Calculated properties

Compound, Symmetry, System, Functional, Remark, Result
SbAsSe3, P2_1/c, -, r2SCAN, -, shear modulus 9 GPa; Young's modulus E 22 GPa
AlPt15Si24, P3m1, -, r2SCAN, -, mass density 9.41 g/cm³; ΔE vs. competing phases 62 meV/atom; cohesive energy per atom 5.50 eV atom⁻¹; DOS at the Fermi level 0.23 per eV per atom
In2S3, I4_1/amd, -, r2SCAN, -, self-trapping energy EST of a hole 0.33 eV; self-trapped hole level depth 1.03 eV
Sr2MoO4, Cmce, (001) surface, r2SCAN+U, -, ionization energy 2.47 eV
Zn3Fe5, Cmmm, -, r2SCAN, -, volume per atom 12.6 Å³ per atom
AlNdSrO4, Cmcm, "ion: H, by: interstitial, directions: 3", "r2SCAN (on a learned potential's structures, which DFT didn't relax again where its forces were small, with any size correction from that potential's own relaxations)", -, activation barrier for interstitial hydrogen migration in three dimensions 1.16 eV
Nb6AlSn, Pm-3, -, r2SCAN, -, calculated Eg 0.00 eV
antiperovskite CuFe3N, -, -, r2SCAN, -, volume per atom 10.9 Å³ per atom
Bi3CuNb12O36, P1, (001) surface, r2SCAN, may be polar, surface energy per unit area 0.82 J/m²
farringtonite-type Co3P2O8, -, -, HSE06, -, formation enthalpy -2.08 eV atom⁻¹
Al5MgLi2, I4/mmm, -, r2SCAN, -, average vacancy-set energy 0.80 eV
ScGeTe3, P2_1/m, -, r2SCAN+rVV10, -, mass density 5.58 g/cm³; ΔE vs. competing phases 71 meV/atom; cohesive energy per atom 3.81 eV atom⁻¹; DOS at the Fermi level 0.38 per eV per atom
RuTa4, I4/m, -, r2SCAN+rVV10, -, formation enthalpy -0.26 eV atom⁻¹
Ti6Al7, R-3m, -, r2SCAN, -, volume per atom 16.1 Å³ per atom
Ca5SrO6, P-3m1, -, G0W0 with spin-orbit coupling, -, calculated Eg 6.09 eV
Ir3Ba2O8, C2/m, -, r2SCAN+rVV10, -, formation enthalpy -1.61 eV atom⁻¹